HSE06//r²SCAN+rVV10 predicts that H-saturated Ge(110) (one H bonded to each top Ge atom) after 0.7 HF per nm² have been adsorbed (1.36 nm^2 surface supercell) (remark: a rebuilt layer, which a real surface needn't reach; r2SCAN+rVV10 missed its lab check on level shifts) has a change in the vacuum level from the unmodified surface, with potentials aligned deep in the slab of 0.45 eV. HSE06//r²SCAN+rVV10 gives the initially bare GaAs(110) surface at HBr coverage of 2.2 nm⁻² (1.35 nm^2 surface supercell) (remark: r2SCAN+rVV10 missed its lab check on level shifts) a change in the vacuum level from the unmodified surface, with potentials aligned deep in the slab of 0.66 eV. HSE06//r²SCAN+rVV10 gives initially bare GaN(10-10) with 3.0 N per nm² removed and 3 Br put in place of each (0.99 nm^2 surface supercell) (remark: a rebuilt layer, which a real surface needn't reach) a change in the vacuum level from the unmodified surface, with potentials aligned deep in the slab of 1.23 eV. r²SCAN+rVV10 gives β-Si3N4(10-10) (clean starting surface, H(ads) surface density 4.5 nm⁻²) (1.32 nm^2 surface supercell) (remark: a rebuilt layer, which a real surface needn't reach) a change in the vacuum level from the unmodified surface, with potentials aligned deep in the slab of -0.90 eV. HSE06//r²SCAN+rVV10 gives an otherwise bare anatase TiO2(001) slab carrying 5.5 adsorbed HCl per nm² (1.28 nm^2 surface supercell) (remark: a rebuilt layer, which a real surface needn't reach; the starting surface has a lower form) a change in the vacuum level from the unmodified surface, with potentials aligned deep in the slab of 0.89 eV. r²SCAN+rVV10 gives initially bare 4H-SiC(11-20) slab + 7.5 F nm⁻² (1.07 nm^2 surface supercell) (remark: this method missed its lab check on level shifts) a change in the vacuum level from the unmodified surface, with potentials aligned deep in the slab of 1.04 eV. RPBE//r²SCAN+rVV10 predicts that OH/H2O-terminated AlN(0001) (3:1, one ligand on every top Al) after HF adsorption at 1.0 nm⁻² (1.00 nm^2 surface supercell) (remark: a rebuilt layer, which a real surface needn't reach; the polar slab has an unscreened field; the starting surface has a lower form) has a change in the vacuum level from the unmodified surface, with potentials aligned deep in the slab of 0.66 eV.